First-principles data

Si(100)-2×1 fully covered by F-Si-Si-F dimers, one impact of a neutral 25 eV Kr atom, perpendicular incidence, path 1.31 Å from one Si lying 2.5 Å below the top and 0.63 Å from a second Si lying 3.9 Å below the top, slab temperature 0 K, depths referenced to the highest host atom, positive downward
functional: r²SCAN molecular dynamics
remark: one trajectory, not a mean
projectile–nearest-atom separation at 1.3 fs: 3.37 angstrom
projectile–nearest-atom separation at 9.8 fs: 2.89 angstrom
projectile–nearest-atom separation at 18.4 fs: 2.50 angstrom
projectile–nearest-atom separation at 27.2 fs: 2.28 angstrom
projectile–nearest-atom separation at 36.1 fs: 2.34 angstrom
projectile–nearest-atom separation at 45.1 fs: 2.63 angstrom

hydroxylated monoclinic-HfO₂(1̄11) carrying 2.3 terminal and 2.3 bridging OH/nm², one impact of a neutral 25 eV Ar atom, incident along the normal, aimed at a point 0.1 Å from the highest Hf atom, on a line that passes 1.78 Å from O 0.7 Å below the top and 0.10 Å from Hf 1.7 Å below the top, slab at 0 K, depths below the host's highest atom, negative above it
functional: r²SCAN molecular dynamics
remark: one trajectory, not a mean
projectile–nearest-atom separation at 39.7 fs: 2.21 angstrom
projectile–nearest-atom separation at 48.7 fs: 2.85 angstrom
projectile–nearest-atom separation at 57.7 fs: 3.07 angstrom

bare MgO(100), one impact of a neutral 35 eV Ar atom, incident along the normal, aimed at a point 0.1 Å from the highest Mg atom, on a line that passes 0.10 Å from Mg at the top and 0.09 Å from O 2.1 Å below the top, slab at 0 K, depths below the host's highest atom, negative above it
functional: r²SCAN molecular dynamics
remark: one trajectory, not a mean
projectile–nearest-atom separation at 1 fs: 4.06 angstrom
projectile–nearest-atom separation at 6 fs: 3.41 angstrom
projectile–nearest-atom separation at 11 fs: 2.76 angstrom
projectile–nearest-atom separation at 16 fs: 2.11 angstrom
projectile–nearest-atom separation at 21.3 fs: 1.53 angstrom
projectile–nearest-atom separation at 23.7 fs: 1.43 angstrom

monolayer WSe₂, one impact of a neutral 25 eV H atom, 0° (normal) incidence, 0.51 Å from Se at the surface top and 1.48 Å from W 1.7 Å below the top, 0 K, depth below the topmost host atom, negative for positions above it
functional: r²SCAN molecular dynamics
remark: the pseudopotentials make the closest collision's repulsion too low; one trajectory, not a mean
projectile–nearest-atom separation at 0.1 fs: 3.15 angstrom
projectile–nearest-atom separation at 1 fs: 2.53 angstrom
projectile–nearest-atom separation at 1.9 fs: 1.92 angstrom
projectile–nearest-atom separation at 2.9 fs: 1.32 angstrom
projectile–nearest-atom separation at 4.1 fs: 0.82 angstrom
projectile–nearest-atom separation at 5.2 fs: 1.29 angstrom

(2×1)-O phase on Mo(110), with half a monolayer of O in threefold hollow sites, one impact of a neutral 50 eV Ar atom, along the normal, aimed 0.1 Å from the highest Mo atom, closest distance of the line 1.77 Å to O 1.1 Å above the top and 1.78 Å to O 1.1 Å above the top, with the slab at 0 K, depths taken from the host's highest atom, positive beneath, negative above
functional: r²SCAN molecular dynamics
remark: one trajectory, not a mean
projectile–nearest-atom separation at 27.6 fs: 1.90 angstrom
projectile–nearest-atom separation at 35.9 fs: 2.62 angstrom
projectile–nearest-atom separation at 43.8 fs: 2.81 angstrom
projectile–nearest-atom separation at 51.6 fs: 2.96 angstrom
projectile–nearest-atom separation at 67.3 fs: 3.18 angstrom
projectile–nearest-atom separation at 75.1 fs: 3.46 angstrom

trimethylsilylated α-cristobalite SiO₂(101) (2.4 OSiMe3/nm², 2.4 OH/nm²), one impact of a neutral 50 eV Ar atom, incident along the normal, on a line that passes 1.79 Å from H 0.4 Å above the top and 1.19 Å from H 0.1 Å below the top, slab at 0 K, depths below the host's highest atom, negative above it
functional: r²SCAN molecular dynamics
remark: one trajectory, not a mean
projectile–nearest-atom separation at 26.5 fs: 2.14 angstrom
projectile–nearest-atom separation at 30.9 fs: 2.33 angstrom
projectile–nearest-atom separation at 43.6 fs: 1.52 angstrom
projectile–nearest-atom separation at 50.5 fs: 1.83 angstrom
projectile–nearest-atom separation at 138.5 fs: 2.62 angstrom
projectile–nearest-atom separation at 260.4 fs: 2.94 angstrom

rearranged form of amorphous Al2O3 with F, one impact of a neutral 25 eV H atom, incident along the normal, on a line that passes 1.32 Å from F 0.7 Å above the top and 1.45 Å from Al 0.5 Å below the top, slab at 0 K, depths below the host's highest atom, negative above it
functional: r²SCAN molecular dynamics
remark: one trajectory, not a mean; a learned potential made the glass
projectile–nearest-atom separation at 5.7 fs: 0.92 angstrom
projectile–nearest-atom separation at 6.5 fs: 0.62 angstrom
projectile–nearest-atom separation at 10.3 fs: 0.84 angstrom
projectile–nearest-atom separation at 13.4 fs: 1.65 angstrom
projectile–nearest-atom separation at 16.4 fs: 1.64 angstrom
projectile–nearest-atom separation at 20.3 fs: 2.96 angstrom

β-Si₃N₄(0001), bare and reconstructed, one impact of a neutral 25 eV Ar atom, normally incident, aimed 0.67 Å from N at depth 0.5 Å and 1.64 Å from Si at depth 0.9 Å, substrate temperature 0 K, depths relative to the highest substrate atom, negative above it
functional: r²SCAN molecular dynamics
remark: one trajectory, not a mean
projectile–nearest-atom separation at 1.2 fs: 3.35 angstrom
projectile–nearest-atom separation at 7.1 fs: 2.72 angstrom
projectile–nearest-atom separation at 13.1 fs: 2.12 angstrom
projectile–nearest-atom separation at 19.7 fs: 1.73 angstrom
projectile–nearest-atom separation at 21.2 fs: 1.72 angstrom
projectile–nearest-atom separation at 29.4 fs: 2.01 angstrom